Computed values

OH-terminated α-cristobalite SiO2(101) bearing 4.9 single Si–OH groups per square nanometer, C atom (in C10H10O3Y; bonded to H, 2 C and Y; C-C 1.41 to 1.42 Å, C-Y 2.61 Å; one of 7 alike) of the adsorbed product of the step O-Y(C5H5)2* + O3 → O-Y(C5H5)(C5H5O3)* (earlier: YCp3 binds at O-H and loses Cp as CpH), 0.61 nm⁻² coverage by r²SCAN ΔSCF on r²SCAN+rVV10 geometries (remark: not checked against measurements; the product may have lower forms) => core-level C 1s binding-energy shift (relative to C bonded to H, 2 C and Y in gaseous YCp3) -0.14 eV, initial-state part of the C 1s shift (relative to C bonded to H, 2 C and Y in gaseous YCp3) 0.37 eV, final-state (screening) part of the C 1s shift (relative to C bonded to H, 2 C and Y in gaseous YCp3) -0.51 eV
Mo(110) (clean surface), C atom (bonded to H and 2 C, and to Mo of the surface) of intact adsorbed HfCp(NMe2)3, 0.89 nm⁻² coverage by PBEsol ΔSCF on r²SCAN+rVV10 geometries (remark: not checked against measurements; partly dissociated, with a bond stretched by over 18%) => core-level C 1s binding-energy shift (relative to C bonded to H, 2 C and Hf in gaseous HfCp(NMe2)3, after adding the adsorbate-free surface's work function) -0.93 eV